| Formula | Space group | System | Method | d_min(P–O), q = +7 [Å] | off-centre displacement of the P atom at charge +7 [Å] | d_min(P–Zr), q = -1 [Å] | off-centre displacement of the P atom at charge -1 [Å] |
|---|---|---|---|---|---|---|---|
| ZrO2 | P42/nmc | P on O's site | DD-RSH-CAM | 1.65 | 1.65 | 2.41 | 0.29 |